DFT results

formula & symmetry & case & theory & remark & work function [eV] \\
\hline
Ti4Ga5Sn & P4/m & (110) surface, 9.0 Å film & GGA-PBEsol & - & 3.74 \\
W4VSi10(001) surface & Fmmm, No. 69 & film 11.3 angstroms in thickness & rev-vdW-DF2 & - & 4.59 \\
AlPt2MgCa(100) surface & I-4m2, No. 119 & film 8.2 angstroms in thickness & HSE & - & 3.69 \\
Mo2TaS3Se3 & Cm, No. 8 & two-dimensional (2D) nanosheet, 2 layers thick & HSE06+D3(BJ) & doubtful & 5.80 \\
La3ZnN & R-3c & (11-20) surface, 3.5 Å film & GGA-PBEsol & - & 2.70 \\
Pd5AuAl6 & P2/m & (001) surface, 19.5 Å film & HSE & - & 4.84 \\
InAg2Sr2(100) surface & C2/c, No. 15 & film 20.5 angstroms in thickness & HSE & - & 2.41 \\
Al2AgSrSi(010) surface & Imm2, No. 44 & film 10.9 angstroms in thickness & vdW-DF-C09 & - & 3.31 \\
VTi2Si3(010) surface & Amm2, No. 38 & film 5.6 angstroms in thickness & BLYP & - & 4.15 \\
FeNi5 & P4/mmm & (110) surface, 10.4 Å film & r²SCAN & - & 4.80 \\
Ag2La2O5(100) surface & C2/m, No. 12 & film 18.4 angstroms in thickness & HSE & doubtful & 4.85 \\
NpSi(001) surface & Cmcm, No. 63 & film 17.0 angstroms in thickness & PBEsol+SOC & - & 4.23 \\
Ru2EuAs2 & - & (101)-cut slab, ≈8 Å thick, As → P substitution at the outermost As sites & HSE & - & 4.60 \\
Al3GaLa(100) surface & I4mm, No. 107 & film 8.5 angstroms in thickness & r2SCAN+rVV10+SOC & - & 3.87 \\
Au2CaSi2 & - & (100)-cut slab, ≈11 Å thick, Au → Ag substitution at the outermost Au sites & r²SCAN & - & 4.26 \\
Al6Zn2Ni(10-10) surface & P-62m, No. 189 & film 17.9 angstroms in thickness & MGGAC & - & 4.62 \\